Computed values

RuIr2(10-10) surface in P-3m1, no. 164, outermost layer half a plane of Ru, subsurface Ir by DFT (r2SCAN) → isotropic part of the surface stress tensor (positive for tension) 3.1 N/m
Hf2ON2 in P1, interstitial Hf, in the growth that favours it most by r²SCAN with HSE06 band edges (remark: further charges may be stable) → E_form at the VBM (q = +4) -2.09 eV, E_form at the VBM (q = +3) -0.33 eV, E_form at the VBM (q = +2) 1.78 eV, E_form at the VBM (q = +1) 4.47 eV, E_form at the VBM (q = 0) 7.36 eV, E_form at the VBM (q = -1) 10.53 eV